Relaxed structures from a DFT study of Sn on Al's site at the threading mixed (a+c) dislocation in AlN (P63mc)

They can include metastable forms and reference structures, such as a clean host or a free molecule. Learned potentials proposed many of the starting structures, and made any amorphous part.

The defect in the dipole's cell (Al335N336Sn, net moment 1 μB), relaxed in r2SCAN:
672
Lattice="18.421 -18.8895 1.8583 18.7425 18.8895 -2.6399 0 0 9.9566" pbc="T T T"
N 13.621 11.697 -1.632
N 22.904 11.658 -1.543
Al 27.487 7.241 -1.423
N 16.746 11.72 -1.434
N 19.851 11.692 -1.411
Al 25.941 9.858 -1.275
N 21.579 14.376 -1.27
N 15.446 14.481 -1.304
N 18.52 14.413 -1.222
Al 26.062 4.59 -1.066
Al 24.434 7.214 -1.09
Al 13.535 9.884 -1.093
Al 15.124 7.181 -0.974
Al 22.881 9.875 -0.999
Al 24.469 12.524 -1.018
N 20.398 17.099 -0.963
Al 23.027 4.529 -0.854
Al 18.266 7.206 -0.873
Al 21.369 7.203 -0.911
Al 16.675 9.903 -0.911
Al 19.798 9.891 -0.879
Al 15.19 12.637 -0.881
N 17.319 17.151 -0.945
Al 27.882 2.051 -0.805
Al 16.835 4.507 -0.789
Al 19.954 4.517 -0.771
Al 18.327 12.596 -0.769
Al 21.42 12.571 -0.812
Al 31.414 1.25 -0.682
Al 24.818 1.878 -0.699
Al 34.492 0.978 -0.643
Al 18.67 1.818 -0.582
Al 21.751 1.825 -0.617
Al 17.022 15.326 -0.56
Al 20.099 15.284 -0.558
Al 26.578 -0.729 -0.433
N 31.87 4.674 -0.323
Al 18.911 18.009 -0.261
Sn 28.713 -3.403 -0.198
Al 9.438 0.453 -0.066
Al 33.412 3.702 -0.106
N 7.097 4.418 -0.005
Al 6.551 0.779 0.061
Al 3.495 0.868 0.069
Al 27.175 -6.26 0.184
Al 13.176 -3.684 0.232
N 28.973 4.65 0.304
N 8.839 7.104 0.32
N 30.943 -4.477 0.354
Al 5.431 3.539 0.395
N 10.377 4.271 0.495
N 27.436 7.256 0.456
N 10.412 9.916 0.491
N 8.722 -4.667 0.632
Al 8.62 3.434 0.613
N 25.899 9.885 0.609
Al 11.769 -6.375 0.704
Al 30.477 -6.257 0.715
Al 30.541 3.884 0.705
Al 7.197 6.21 0.712
N 11.968 7.114 0.681
N 7.177 -7.274 0.789
N 26.048 4.564 0.815
N 24.412 7.215 0.797
N 13.54 9.914 0.823
N 32.652 -1.614 0.927
Al 29.015 6.406 0.869
N 15.134 7.178 0.938
N 22.854 9.891 0.892
N 24.417 12.563 0.869
Al 10.259 -9.021 0.968
Al 10.276 -3.875 0.999
N 13.676 4.408 0.978
N 23.036 4.513 1.038
N 18.272 7.203 1.031
N 21.365 7.202 0.985
Al 27.473 9.01 1.031
N 16.675 9.913 0.997
N 19.786 9.903 1.02
N 15.173 12.655 1.031
N 27.934 1.955 1.081
N 16.853 4.489 1.118
N 19.969 4.505 1.129
Al 10.363 6.124 1.064
N 18.301 12.617 1.134
N 21.382 12.598 1.084
Al 8.749 -6.415 1.2
N 5.83 -4.575 1.17
Al 32.368 -3.465 1.183
N 31.428 1.359 1.214
N 24.854 1.834 1.2
Al 11.941 8.966 1.238
N 29.546 -0.549 1.295
N 34.5 1.024 1.263
N 12.496 1.612 1.335
N 15.599 1.761 1.317
N 18.692 1.8 1.32
N 21.776 1.806 1.283
Al 25.981 6.35 1.293
N 20.037 15.321 1.342
N 16.949 15.353 1.344
Al 27.617 3.747 1.365
Al 13.558 6.253 1.44
Al 24.412 8.987 1.367
Al 13.55 11.744 1.446
N 7.795 -1.968 1.502
N 20.506 -0.905 1.519
N 23.581 -0.893 1.487
N 26.639 -0.822 1.459
Al 22.928 6.309 1.538
Al 15.094 9.002 1.498
Al 22.918 11.653 1.546
N 4.73 -1.834 1.612
N 11.316 -1.332 1.634
N 14.345 -0.996 1.635
N 17.427 -0.919 1.564
Al 34.268 -0.81 1.621
Al 12.156 3.439 1.551
Al 24.608 3.641 1.623
Al 16.72 6.305 1.613
Al 19.842 6.309 1.639
Al 18.233 9.005 1.602
Al 21.339 8.989 1.56
Al 16.713 11.715 1.634
N 18.86 18.049 1.637
N 22.323 -14.388 1.716
N 19.205 -14.341 1.726
Al 7.39 -3.75 1.731
N 19.23 -3.614 1.745
N 22.322 -3.614 1.715
Al 31.308 -0.544 1.731
Al 15.318 3.58 1.726
Al 21.544 3.613 1.743
Al 19.842 11.683 1.669
N 25.446 -3.584 1.758
N 9.411 0.486 1.796
Al 26.461 1.013 1.847
Al 18.448 3.611 1.777
N 33.386 3.776 1.764
Al 15.317 14.443 1.762
Al 21.557 14.356 1.815
N 16.152 -14.274 1.877
N 20.932 -11.688 1.873
N 24.08 -11.735 1.938
N 22.548 -9.021 1.934
N 20.934 -6.318 1.867
N 24.06 -6.321 1.901
N 16.167 -3.635 1.859
N 28.634 -3.466 1.933
Al 23.359 0.925 1.915
Al 29.577 1.374 1.879
Al 18.473 14.388 1.855
Al 18.839 -17.981 1.952
N 17.835 -11.648 1.967
N 19.429 -8.994 1.954
N 17.84 -6.31 1.955
Al 4.407 -3.644 1.989
N 6.56 0.819 1.951
Al 14.121 0.833 2.013
N 3.514 0.897 1.968
Al 17.189 0.897 1.989
Al 20.271 0.908 1.964
Al 33.036 1.991 2.021
N 16.343 -8.982 2.124
N 25.695 -9.028 2.066
N 27.217 -6.27 2.088
N 13.15 -3.759 2.099
Al 28.265 -1.619 2.145
Al 17.289 17.118 2.127
Al 20.368 17.072 2.114
Al 20.731 -15.298 2.217
N 14.769 -11.611 2.236
N 14.778 -6.343 2.179
Al 19.004 -1.802 2.2
Al 22.083 -1.796 2.164
Al 25.17 -1.753 2.156
Al 11.17 0.522 2.182
Al 17.662 -15.262 2.292
Al 15.939 -1.826 2.28
Al 9.485 -1.487 2.337
Al 6.345 -1.017 2.285
Al 3.247 -0.924 2.344
N 5.454 3.574 2.303
Al 19.373 -12.584 2.449
Al 22.474 -12.617 2.429
N 13.269 -8.975 2.44
Al 17.732 -4.508 2.447
Al 20.799 -4.507 2.365
Al 23.911 -4.495 2.375
Al 12.895 -1.97 2.396
Al 20.982 -9.904 2.51
Al 19.402 -7.201 2.518
Al 22.502 -7.211 2.487
Al 27.083 -4.415 2.496
N 8.635 3.44 2.503
N 30.413 3.713 2.474
Al 16.318 -12.54 2.633
Al 17.9 -9.882 2.613
Al 24.104 -9.929 2.561
Al 25.641 -7.193 2.598
N 11.717 -6.344 2.583
N 30.431 -6.217 2.596
Al 14.715 -4.554 2.649
N 7.226 6.23 2.622
N 11.727 -11.598 2.653
Al 16.343 -7.206 2.686
Al 8.191 1.596 2.657
Al 5.11 1.744 2.663
Al 2.028 1.801 2.665
N 28.958 6.369 2.748
Al 27.247 -9.945 2.77
N 10.208 -8.996 2.849
N 10.147 -3.66 2.77
Al 31.96 4.605 2.788
Al 14.841 -9.858 2.871
Al 28.795 -7.133 2.922
N 27.426 8.985 2.914
Al 13.296 -12.486 3.023
Al 13.297 -7.211 3.004
N 10.418 6.128 2.986
N 8.692 -6.361 3.079
Al 11.705 -4.556 3.101
Al 30.535 -4.353 3.099
N 32.246 -3.441 3.058
Al 7.1 4.379 3.058
N 27.519 3.677 3.229
N 25.929 6.319 3.179
N 11.972 8.964 3.155
Al 11.791 -9.856 3.255
N 24.374 8.971 3.255
Al 10.266 -7.249 3.446
N 12.139 3.45 3.444
Al 29.086 4.624 3.418
N 13.583 6.243 3.35
N 22.888 6.287 3.431
Al 8.809 7.096 3.382
N 15.104 9.014 3.406
N 22.9 11.658 3.435
N 13.553 11.792 3.357
N 34.225 -0.774 3.514
N 24.544 3.604 3.512
N 16.714 6.297 3.517
N 19.817 6.294 3.538
N 18.228 9.008 3.505
N 21.319 8.984 3.455
N 16.72 11.739 3.544
N 7.287 -3.664 3.597
N 31.288 -0.55 3.605
N 15.296 3.561 3.632
N 21.497 3.583 3.641
Al 10.42 4.3 3.58
Al 27.487 7.24 3.555
Al 10.382 9.924 3.563
N 19.842 11.696 3.568
N 26.411 0.973 3.741
N 18.414 3.587 3.68
Al 11.949 7.127 3.741
Al 25.94 9.858 3.703
N 21.568 14.377 3.709
N 15.315 14.499 3.675
Al 8.84 -4.625 3.751
N 23.31 0.887 3.814
N 29.528 1.32 3.764
N 18.485 14.416 3.757
N 18.855 -17.95 3.853
Al 7.224 -7.257 3.887
N 4.334 -3.598 3.88
N 14.094 0.799 3.908
N 17.152 0.864 3.888
N 20.227 0.875 3.864
N 33.022 2.041 3.901
Al 26.063 4.586 3.912
Al 24.434 7.213 3.888
Al 13.507 9.935 3.872
N 28.22 -1.668 4.03
Al 32.63 -1.67 3.992
Al 13.653 4.452 4.038
Al 15.116 7.197 4.001
Al 22.879 9.875 3.979
Al 24.467 12.523 3.96
N 20.389 17.099 4.015
N 17.299 17.155 4.029
N 20.748 -15.271 4.119
N 18.961 -1.836 4.098
N 22.041 -1.83 4.063
N 25.13 -1.792 4.051
N 11.151 0.553 4.056
Al 23.029 4.526 4.123
Al 18.263 7.211 4.105
Al 21.368 7.204 4.067
Al 16.665 9.915 4.066
Al 19.794 9.894 4.099
Al 15.157 12.653 4.104
N 17.667 -15.231 4.187
N 15.896 -1.865 4.176
N 9.427 -1.381 4.239
N 6.286 -0.963 4.187
N 3.19 -0.878 4.244
Al 27.885 2.035 4.177
Al 16.832 4.511 4.188
Al 19.954 4.518 4.207
Al 18.315 12.598 4.211
Al 21.415 12.571 4.167
N 19.372 -12.564 4.345
N 22.487 -12.594 4.331
Al 5.841 -4.597 4.268
N 17.687 -4.537 4.339
N 20.765 -4.532 4.263
N 23.885 -4.522 4.276
N 12.875 -2.025 4.274
Al 34.484 0.975 4.334
Al 31.398 1.232 4.288
Al 24.827 1.865 4.276
N 20.977 -9.896 4.41
N 19.375 -7.211 4.414
N 22.491 -7.22 4.391
N 27.064 -4.454 4.394
Al 29.556 -0.491 4.416
Al 12.498 1.678 4.405
Al 15.583 1.792 4.392
Al 18.671 1.819 4.396
Al 21.754 1.823 4.361
Al 16.976 15.334 4.403
Al 20.083 15.285 4.418
N 16.302 -12.517 4.519
N 17.878 -9.875 4.505
N 24.116 -9.924 4.469
N 25.649 -7.207 4.51
N 14.652 -4.59 4.533
Al 26.618 -0.779 4.532
N 8.14 1.659 4.548
Al 17.368 -17.043 4.575
N 16.299 -7.219 4.575
Al 7.741 -2.044 4.601
Al 17.411 -0.894 4.642
Al 20.486 -0.887 4.597
Al 23.56 -0.871 4.569
N 1.983 1.843 4.564
N 5.069 1.791 4.563
N 27.279 -9.949 4.689
Al 4.698 -1.867 4.69
Al 11.287 -1.212 4.73
Al 14.332 -0.953 4.711
N 31.875 4.68 4.654
Al 18.901 18.009 4.716
Al 19.243 -14.375 4.809
Al 22.344 -14.416 4.79
N 14.802 -9.864 4.756
N 28.829 -7.131 4.837
Al 19.217 -3.596 4.824
Al 22.3 -3.597 4.788
Al 25.415 -3.557 4.821
N 13.253 -12.502 4.9
N 13.24 -7.238 4.888
Al 20.925 -6.305 4.945
Al 16.166 -3.609 4.944
Al 9.438 0.453 4.912
Al 33.41 3.698 4.87
Al 16.21 -14.316 4.969
Al 20.946 -11.7 4.951
Al 24.075 -11.746 5.007
Al 19.44 -8.992 5.036
Al 22.542 -9.017 5.008
Al 17.845 -6.297 5.038
Al 24.038 -6.302 4.977
N 11.62 -4.636 4.969
N 30.344 -4.274 4.979
Al 28.573 -3.436 5.026
Al 6.551 0.779 5.04
Al 3.494 0.868 5.048
N 7.098 4.42 4.974
Al 17.87 -11.663 5.053
N 11.743 -9.878 5.136
Al 25.674 -9.022 5.132
Al 16.37 -8.981 5.213
Al 27.179 -6.238 5.156
Al 13.177 -3.684 5.21
Al 14.825 -11.633 5.329
N 10.207 -7.28 5.324
Al 14.799 -6.323 5.273
N 28.975 4.657 5.277
N 8.842 7.112 5.301
Al 5.431 3.539 5.374
N 27.437 7.258 5.434
Al 13.313 -8.987 5.534
N 10.377 4.274 5.474
N 10.422 9.944 5.482
Al 30.364 -6.089 5.591
N 8.721 -4.667 5.611
Al 8.62 3.436 5.591
N 25.899 9.886 5.587
Al 11.769 -6.375 5.682
Al 30.547 3.894 5.677
Al 7.199 6.214 5.691
N 11.968 7.119 5.659
Al 11.789 -11.626 5.751
N 7.176 -7.274 5.767
N 26.044 4.573 5.791
Al 29.017 6.411 5.847
N 24.411 7.218 5.774
N 13.541 9.921 5.786
N 24.418 12.563 5.847
Al 10.259 -9.021 5.946
N 32.616 -1.591 5.904
N 15.133 7.18 5.912
N 22.854 9.891 5.87
Al 10.275 -3.876 5.977
N 13.675 4.41 5.955
N 23.031 4.518 6.014
Al 10.364 6.127 6.041
N 18.271 7.204 6.008
N 21.363 7.204 5.962
Al 27.474 9.012 6.01
N 16.676 9.915 5.973
N 19.786 9.903 5.998
N 15.188 12.666 6.018
N 5.826 -4.575 6.148
Al 32.234 -3.41 6.137
N 27.928 1.977 6.06
N 16.851 4.49 6.094
N 19.967 4.506 6.106
N 18.306 12.618 6.113
N 21.384 12.598 6.062
Al 8.748 -6.415 6.179
N 34.495 1.027 6.24
N 31.428 1.385 6.185
N 24.838 1.853 6.171
Al 11.945 8.972 6.213
N 29.531 -0.486 6.283
N 12.496 1.612 6.313
N 15.598 1.762 6.295
N 18.689 1.801 6.297
N 21.77 1.809 6.261
Al 27.616 3.764 6.338
Al 25.98 6.356 6.271
Al 24.412 8.989 6.345
N 20.045 15.322 6.316
N 16.973 15.363 6.303
N 26.577 -0.76 6.409
Al 13.558 6.254 6.418
Al 13.575 11.729 6.409
N 17.324 -17.001 6.472
N 7.793 -1.969 6.48
N 17.424 -0.918 6.542
N 20.498 -0.904 6.496
N 23.562 -0.885 6.465
Al 12.156 3.44 6.529
Al 22.926 6.313 6.515
Al 15.096 9.001 6.472
Al 21.339 8.99 6.538
Al 22.92 11.653 6.525
N 4.726 -1.835 6.59
N 11.316 -1.331 6.612
N 14.344 -0.995 6.613
Al 34.253 -0.804 6.598
Al 24.602 3.653 6.598
Al 16.72 6.305 6.59
Al 19.841 6.31 6.617
Al 18.234 9.005 6.58
Al 16.725 11.711 6.617
Al 19.846 11.683 6.648
N 18.864 18.051 6.614
N 22.323 -14.388 6.694
N 19.205 -14.342 6.705
Al 7.387 -3.75 6.709
N 19.223 -3.613 6.722
N 22.298 -3.614 6.69
N 25.366 -3.577 6.718
Al 31.288 -0.509 6.717
Al 15.317 3.58 6.704
Al 21.541 3.616 6.721
N 33.387 3.782 6.742
Al 15.379 14.451 6.745
N 20.931 -6.319 6.847
N 16.165 -3.635 6.837
N 28.332 -3.324 6.823
N 9.41 0.485 6.775
Al 26.439 1.047 6.813
Al 18.446 3.612 6.754
Al 18.487 14.391 6.831
Al 21.562 14.356 6.792
Al 18.837 -17.982 6.93
N 16.151 -14.276 6.854
N 20.932 -11.689 6.851
N 24.081 -11.734 6.916
N 17.835 -11.649 6.945
N 19.429 -8.995 6.933
N 22.548 -9.022 6.912
N 17.838 -6.311 6.933
N 24.054 -6.321 6.885
N 6.559 0.819 6.929
N 3.512 0.896 6.946
Al 20.268 0.909 6.942
Al 23.352 0.931 6.89
Al 29.58 1.42 6.857
N 25.697 -9.025 7.043
Al 4.401 -3.644 6.967
Al 28.188 -1.532 7.042
Al 14.12 0.833 6.991
Al 17.187 0.897 6.967
Al 33.037 1.999 6.997
N 16.343 -8.982 7.102
N 27.212 -6.254 7.064
N 13.15 -3.759 7.077
Al 22.072 -1.795 7.139
Al 25.151 -1.743 7.119
Al 17.297 17.12 7.106
Al 20.372 17.073 7.091
Al 20.73 -15.298 7.195
N 14.77 -11.609 7.214
N 14.778 -6.343 7.157
Al 18.999 -1.802 7.178
Al 11.169 0.523 7.16
Al 17.66 -15.263 7.27
Al 20.787 -4.508 7.343
Al 15.937 -1.826 7.258
Al 9.484 -1.487 7.315
Al 6.344 -1.017 7.263
Al 3.243 -0.924 7.322
N 5.454 3.574 7.281
Al 19.373 -12.584 7.427
Al 22.474 -12.617 7.407
N 13.27 -8.974 7.418
Al 17.728 -4.509 7.425
Al 23.874 -4.494 7.352
Al 26.986 -4.392 7.417
Al 12.894 -1.97 7.374
N 30.411 3.721 7.443
Al 20.982 -9.905 7.488
Al 24.106 -9.928 7.538
Al 19.4 -7.203 7.497
Al 22.499 -7.214 7.466
N 8.635 3.439 7.481
Al 16.318 -12.541 7.611
N 11.729 -11.596 7.631
Al 17.9 -9.883 7.591
Al 25.645 -7.191 7.573
N 11.718 -6.343 7.561
N 30.482 -6.111 7.554
Al 14.714 -4.554 7.628
Al 8.19 1.595 7.635
Al 5.109 1.744 7.641
Al 2.026 1.8 7.643
N 7.227 6.23 7.6
Al 27.253 -9.932 7.749
Al 16.343 -7.206 7.665
N 10.148 -3.659 7.747
N 28.958 6.371 7.727
Al 14.841 -9.858 7.849
N 10.208 -8.995 7.827
Al 31.959 4.606 7.767
Al 28.823 -7.079 7.88
N 27.426 8.986 7.893
Al 13.299 -12.483 8.001
Al 13.297 -7.211 7.983
N 32.294 -3.419 8.033
Al 7.1 4.379 8.036
N 10.419 6.126 7.964
N 8.693 -6.361 8.057
Al 11.705 -4.556 8.079
N 11.981 8.955 8.131
Al 11.791 -9.854 8.233
N 27.519 3.69 8.204
N 25.928 6.322 8.157
N 24.375 8.972 8.233
N 13.586 6.238 8.329
Al 10.266 -7.249 8.424
N 12.139 3.448 8.422
Al 29.088 4.627 8.398
N 22.888 6.288 8.409
Al 8.81 7.094 8.359
N 15.124 8.985 8.382
N 21.321 8.983 8.433
Al 30.808 -4.447 8.452
N 34.233 -0.768 8.492
N 24.54 3.612 8.49
N 16.72 6.288 8.495
N 19.82 6.292 8.516
N 18.236 9.001 8.482
Al 10.39 9.918 8.53
N 7.289 -3.664 8.574
N 31.291 -0.533 8.593
N 15.297 3.559 8.611
N 21.496 3.585 8.62
Al 10.418 4.297 8.558
Al 8.841 -4.625 8.729
N 26.396 1.006 8.719
N 18.415 3.585 8.658
Al 11.949 7.12 8.72
N 18.852 -17.95 8.831
N 20.226 0.875 8.843
N 23.307 0.893 8.793
N 29.55 1.376 8.754
Al 7.225 -7.256 8.865
N 4.337 -3.598 8.857
N 28.163 -1.476 8.926
N 14.094 0.798 8.887
N 17.152 0.863 8.867
N 33.032 2.048 8.88
N 22.036 -1.829 9.041
N 25.123 -1.78 9.03
Al 32.642 -1.648 8.984
N 11.15 0.553 9.035
Al 13.653 4.448 9.017
N 20.747 -15.271 9.097
N 18.959 -1.836 9.077
N 17.666 -15.231 9.165
Al 5.843 -4.597 9.246
N 20.759 -4.532 9.243
N 15.895 -1.865 9.154
N 9.427 -1.381 9.216
N 6.287 -0.963 9.165
N 3.192 -0.878 9.222
N 19.372 -12.564 9.324
N 22.487 -12.595 9.309
N 17.685 -4.538 9.318
N 23.867 -4.519 9.261
N 26.955 -4.49 9.347
N 12.874 -2.025 9.252
N 20.976 -9.897 9.388
N 24.116 -9.926 9.446
N 19.374 -7.212 9.393
N 22.49 -7.222 9.37
Al 29.557 -0.424 9.381
Al 12.497 1.677 9.384
Al 15.582 1.791 9.37
N 16.302 -12.516 9.497
N 17.878 -9.875 9.483
N 25.652 -7.217 9.488
N 14.651 -4.59 9.511
Al 23.55 -0.866 9.544
N 8.14 1.659 9.526
N 1.984 1.843 9.542
N 5.069 1.791 9.54
Al 17.366 -17.042 9.552
N 16.299 -7.219 9.553
Al 7.742 -2.044 9.579
Al 17.41 -0.895 9.621
Al 20.483 -0.886 9.575
N 14.802 -9.864 9.735
N 27.282 -9.945 9.666
Al 4.699 -1.867 9.668
Al 11.287 -1.212 9.708
Al 14.331 -0.953 9.69
Al 19.243 -14.375 9.787
Al 22.344 -14.417 9.768
N 28.87 -7.103 9.806
Al 19.213 -3.596 9.803
Al 22.288 -3.595 9.77
Al 25.375 -3.543 9.813
Al 16.21 -14.313 9.947
N 13.253 -12.501 9.88
Al 20.946 -11.701 9.929
N 13.24 -7.238 9.866
Al 20.924 -6.306 9.923
N 11.62 -4.636 9.947
Al 16.165 -3.609 9.923
Al 17.87 -11.662 10.032
Al 24.074 -11.747 9.985
Al 19.439 -8.992 10.014
Al 22.542 -9.018 9.987
Al 17.844 -6.298 10.017
Al 24.038 -6.304 9.953
N 11.743 -9.877 10.115
Al 25.672 -9.029 10.112
Al 16.37 -8.981 10.191
Al 14.825 -11.632 10.308
N 10.208 -7.279 10.303
Al 14.799 -6.323 10.252
Al 13.313 -8.987 10.513
Al 11.789 -11.624 10.73
N 17.328 -16.999 11.45
